{"formula": "Co", "sg": "Fm3̄m", "case": "adsorbed H* on the (111) facet, unreconstructed vicinal (332), close-packed B-type steps (triangular microfacet), terrace width 11.3 Å, one H per 7.3 Å of step length, H in an fcc site at the step, bound to 2 step-edge and 1 terrace Co", "xc": "RPBE on rescaled PBEsol geometries", "remark": "not checked against measurements", "energy relative to its best terrace site [eV]": -0.04}